Computed values

Compound & Symmetry & Method & Remark & Result \\
\hline
ZrPdAl & Cmcm & r2SCAN & - & mean Bader atomic volume of zirconium 15.1 Å3; mean Bader atomic volume of palladium 25.6 Å3; mean Bader atomic volume of aluminum 12.3 Å3 \\
rhombohedral Ba$_{2}$Pb(OH)$_{6}$ & R-3 & r2SCAN+rVV10 & - & energy separation between the two highest valence bands 1.50 eV \\
Rb2KPuO5 & Immm & r2SCAN & - & shortest Pu–O bond length 1.93 Å; shortest Rb–O bond length 2.81 Å; shortest K–O bond length 3.09 Å \\
monoclinic Mn$_{3}$Pa$_{2}$O$_{8}$ & C2/m & r2SCAN+U & - & electron effective mass 3.30 m_0 \\
tetragonal VFe$_{2}$Pd & P4/mmm & r2SCAN & - & Re(ε) at 633 nm 6.4; imaginary part of the dielectric function at 633 nm 36 \\
tetragonal Eu$_{2}$GdSbO$_{6}$ & I4/m & r2SCAN & - & electron effective mass 0.43 m_0 \\
orthorhombic MoNi$_{2}$Pd$_{5}$ & Pbam & r2SCAN & - & ε$_{2}$^inter(0.5 eV) 95; ε$_{2}$^inter(0.75 eV) 99; ε$_{2}$^inter(1 eV) 94; ε$_{2}$^inter(1.25 eV) 73; ε$_{2}$^inter(1.5 eV) 60; ε$_{2}$^inter(2 eV) 35 \\
monoclinic Nb$_{6}$VW$_{2}$ & C2/m & r2SCAN & - & ε$_{2}$^inter(0.5 eV) 127; ε$_{2}$^inter(0.75 eV) 43; ε$_{2}$^inter(1 eV) 23; ε$_{2}$^inter(1.25 eV) 20; ε$_{2}$^inter(1.5 eV) 21; ε$_{2}$^inter(2 eV) 24 \\
triclinic YTa$_{3}$O$_{9}$ & P1 & HSE06 & - & calculated smallest direct gap 4.54 eV; calculated E$_{gap}$ with SO coupling 4.47 eV; calculated smallest direct gap including spin–orbit coupling (SOC) 4.47 eV \\
tetragonal HfMnAu$_{4}$ & P4/mmm & r2SCAN & metallic, and in good metals electrons carry most of the heat & Pugh ratio (K/G) 3.33; compressional wave velocity 3.62 km s⁻¹; transverse acoustic velocity 1.67 km s⁻¹; average sound velocity 1.89 km s⁻¹; T$_{Debye}$ 215 K; κ$_{L}$,min 0.57 W/(m K) \\
tetragonal AgIO$_{4}$ & I4$_{1}$/a & r2SCAN & - & electron DOS effective mass 0.37 m_0; effective DOS N$_{c}$ (T = 300 K) 5.6e+18 cm⁻³; splitting between the lowest and second-lowest conduction bands 2.23 eV; valence-band hole effective mass 3.6 m_0; effective hole mass for density of states calculations 9.5 m_0; N$_{V}$ (300 K) 7.4e+20 cm⁻³ \\
Li2CaZrCl8 & P-1 & r2SCAN + spin-orbit coupling & - & magnitude of the valence-band spin splitting 0.00 meV; k-linear spin-splitting coefficient of the valence band 0.00 eV Å; spin splitting Δ$_{CB}$ 0.00 meV; spin-splitting coefficient α for conduction electrons 0.00 eV Å \\